{"compound": "orthorhombic antipolar ZrO₂ (space group No. 61, Pbca) containing calcium on 3.12% and tungsten on 3.12% of its cation sites", "system": "fully relaxed Zr₃₀CaWO₆₄ supercell, one special quasi-random structure", "method": "LDA", "remark": "not checked against measurements", "energy relative to the polar orthorhombic Pca2_1 phase [meV per formula unit]": -14.8}
{"compound": "monoclinic (P21/c) Hf0.75Zr0.25O2 with Sr on 6.25% of the cation sites and compensating vacancies on 3.12% of the O sites", "system": "stress-free, one quasi-random Hf23Zr7Sr2O62 cell", "method": "LDA", "remark": "not checked against measurements", "energy relative to the polar orthorhombic Pca2_1 phase [meV per formula unit]": -21.4}
{"compound": "Hf₀.₅Zr₀.₅O₂, tetragonal, S.G. P42/nmc, cation sites 3.12% Sr and 3.12% W", "system": "fully relaxed Hf₁₅Zr₁₅SrWO₆₄ supercell, one special quasi-random structure", "method": "LDA", "remark": "the same calculation in r2SCAN+rVV10 missed its lab check", "energy relative to the polar orthorhombic Pca2_1 phase [meV per formula unit]": 21.4}
{"compound": "antipolar orthorhombic (Pbca) ZrO2 with N on 1.56% of the anion sites and Cl on 1.56% of the anion sites", "system": "unstrained Zr₃₂O₆₂NCl supercell", "method": "HSE06 on r2SCAN+rVV10 geometries", "remark": "not checked against measurements", "energy relative to the polar orthorhombic Pca2_1 phase [meV per formula unit]": -8.3}
{"compound": "Tm-doped m-ZrO₂ (P21/c), 6.25 cat% Tm, with 1.56% compensating O vacancies", "system": "fully relaxed Zr₃₀Tm₂O₆₃ supercell, one special quasi-random structure", "method": "r2SCAN", "remark": "not checked against measurements", "energy relative to the polar orthorhombic Pca2_1 phase [meV per formula unit]": -42.9}
{"compound": "monoclinic (P21/c) ZrO2 with Ca on 6.25% of the cation sites and Ta on 12.5% of the cation sites", "system": "stress-free, one quasi-random Zr26Ta4Ca2O64 cell", "method": "r2SCAN+rVV10", "remark": "not checked against measurements", "energy relative to the polar orthorhombic Pca2_1 phase [meV per formula unit]": -46.5}
{"compound": "ZrO₂, tetragonal, S.G. P42/nmc, cation sites 3.12% Ge and 3.12% Ce", "system": "fully relaxed Zr₃₀GeCeO₆₄ supercell, one special quasi-random structure", "method": "r2SCAN+rVV10", "remark": "this method missed its lab check", "energy relative to the polar orthorhombic Pca2_1 phase [meV per formula unit]": -10.1}
{"compound": "antipolar orthorhombic (Pbca) Hf0.25Zr0.75O2 with Y on 6.25% of the cation sites and compensating vacancies on 1.56% of the O sites", "system": "stress-free, one quasi-random Zr23Hf7Y2O63 cell", "method": "r2SCAN", "remark": "not checked against measurements", "energy relative to the polar orthorhombic Pca2_1 phase [meV per formula unit]": -7.6}
{"compound": "m-phase HfO₂ (P21/c) containing strontium at 6.25% and niobium at 12.5% of all cations", "system": "fully relaxed Hf₂₆Nb₄Sr₂O₆₄ supercell, one special quasi-random structure", "method": "r2SCAN+rVV10", "remark": "not checked against measurements", "energy relative to the polar orthorhombic Pca2_1 phase [meV per formula unit]": -55.7}
{"compound": "ZrO₂, tetragonal, S.G. P42/nmc, cation sites 12.5% La and 6.25% W", "system": "fully relaxed Zr₂₆La₄W₂O₆₄ supercell, one special quasi-random structure", "method": "PBEsol", "remark": "the same calculation in r2SCAN+rVV10 missed its lab check; the tetragonal cell is distorted, and is tetragonal only on average", "energy relative to the polar orthorhombic Pca2_1 phase [meV per formula unit]": -34.0}
{"compound": "m-phase ZrO₂ (P21/c) containing lanthanum at 6.25% and molybdenum at 3.12% of all cations", "system": "fully relaxed Zr₂₉La₂MoO₆₄ supercell, one special quasi-random structure", "method": "r2SCAN", "remark": "not checked against measurements", "energy relative to the polar orthorhombic Pca2_1 phase [meV per formula unit]": -28.4}
{"compound": "antipolar orthorhombic (Pbca) Hf0.5Zr0.5O2 with La on 6.25% of the cation sites, compensating vacancies on 1.56% of the O sites and uncompensated vacancies on 3.12% of the O sites", "system": "stress-free, one quasi-random Hf15Zr15La2O61 cell", "method": "LDA", "remark": "not checked against measurements", "energy relative to the polar orthorhombic Pca2_1 phase [meV per formula unit]": -8.9}
{"compound": "orthorhombic antipolar HfO₂ (space group No. 61, Pbca) containing barium on 3.12% and tantalum on 6.25% of its cation sites", "system": "fully relaxed Hf₂₉Ta₂BaO₆₄ supercell, one special quasi-random structure", "method": "HSE06 on r2SCAN+rVV10 geometries", "remark": "not checked against measurements", "energy relative to the polar orthorhombic Pca2_1 phase [meV per formula unit]": -13.3}
{"compound": "orthorhombic antipolar Hf₀.₅Zr₀.₅O₂ (space group No. 61, Pbca) containing scandium on 12.5% and tungsten on 6.25% of its cation sites", "system": "fully relaxed Hf₁₃Zr₁₃Sc₄W₂O₆₄ supercell, one special quasi-random structure", "method": "PBEsol", "remark": "not checked against measurements", "energy relative to the polar orthorhombic Pca2_1 phase [meV per formula unit]": -7.0}
{"compound": "antipolar orthorhombic (Pbca) ZrO2 with Pr on 6.25% of the cation sites and compensating vacancies on 1.56% of the O sites", "system": "stress-free, one quasi-random Zr30Pr2O63 cell", "method": "PBEsol", "remark": "not checked against measurements", "energy relative to the polar orthorhombic Pca2_1 phase [meV per formula unit]": -4.8}
{"compound": "tetragonal (P42/nmc) ZrO2 with Zn on 6.25% of the cation sites and W on 6.25% of the cation sites", "system": "stress-free, one quasi-random Zr28Zn2W2O64 cell", "method": "HSE06 on r2SCAN+rVV10 geometries", "remark": "the same calculation in r2SCAN+rVV10 missed its lab check", "energy relative to the polar orthorhombic Pca2_1 phase [meV per formula unit]": 5.5}
{"compound": "vacancy-compensated Pbcn-HfO₂ containing 3.12 at.% Al and 3.12 at.% Y on a cation basis with 1.56% of its O sites empty", "system": "fully relaxed Hf₃₀AlYO₆₃ supercell, one special quasi-random structure", "method": "HSE06 on r2SCAN+rVV10 geometries", "remark": "not checked against measurements", "energy relative to the polar orthorhombic Pca2_1 phase [meV per formula unit]": 5.3}
{"compound": "orthorhombic antipolar HfO₂ (space group No. 61, Pbca) containing yttrium on 9.38% and vanadium on 9.38% of its cation sites", "system": "fully relaxed Hf₂₆Y₃V₃O₆₄ supercell, one special quasi-random structure", "method": "LDA", "remark": "not checked against measurements", "energy relative to the polar orthorhombic Pca2_1 phase [meV per formula unit]": -1.4}
{"compound": "antipolar o-ZrO₂ (Pbca) doped with 6.25 cat.% Nb and with N on 3.12% of the anion sites", "system": "fully relaxed Zr₃₀Nb₂O₆₂N₂ supercell, one special quasi-random structure", "method": "r2SCAN+rVV10", "remark": "not checked against measurements", "energy relative to the polar orthorhombic Pca2_1 phase [meV per formula unit]": -10.1}
{"compound": "antipolar orthorhombic (Pbca) ZrO2 with Al on 12.5% of the cation sites and compensating vacancies on 3.12% of the O sites, with the dopants filling adjacent cation planes in turn, normal to the polar phase's a axis", "system": "unstrained Zr₂₈Al₄O₆₂ supercell", "method": "HSE06 on r2SCAN+rVV10 geometries", "remark": "not checked against measurements; the polar phase is strongly distorted", "energy relative to the polar orthorhombic Pca2_1 phase [meV per formula unit]": 17.7}
{"compound": "orthorhombic antipolar HfO₂ (space group No. 61, Pbca) containing scandium on 12.5% and molybdenum on 6.25% of its cation sites", "system": "fully relaxed Hf₂₆Sc₄Mo₂O₆₄ supercell, one special quasi-random structure", "method": "LDA", "remark": "not checked against measurements", "energy relative to the polar orthorhombic Pca2_1 phase [meV per formula unit]": -11.5}
{"compound": "tetragonal (P42/nmc) HfO2 with Al on 6.25% of the cation sites, Gd on 6.25% of the cation sites and compensating vacancies on 3.12% of the O sites", "system": "stress-free, one quasi-random Hf28Al2Gd2O62 cell", "method": "r2SCAN+rVV10", "remark": "this method missed its lab check; the polar phase is strongly distorted; the tetragonal cell is distorted, and is tetragonal only on average", "energy relative to the polar orthorhombic Pca2_1 phase [meV per formula unit]": -43.3}
{"compound": "m-phase HfO₂ (P21/c) containing silicon at 3.12% and tin at 3.12% of all cations", "system": "fully relaxed Hf₃₀SiSnO₆₄ supercell, one special quasi-random structure", "method": "HSE06 on r2SCAN+rVV10 geometries", "remark": "not checked against measurements", "energy relative to the polar orthorhombic Pca2_1 phase [meV per formula unit]": -65.8}
{"compound": "monoclinic (P21/c) Hf0.5Zr0.5O2 with Na on 6.25% of the cation sites and compensating vacancies on 4.69% of the O sites", "system": "stress-free, one quasi-random Hf15Zr15Na2O61 cell", "method": "r2SCAN+rVV10", "remark": "not checked against measurements", "energy relative to the polar orthorhombic Pca2_1 phase [meV per formula unit]": -39.7}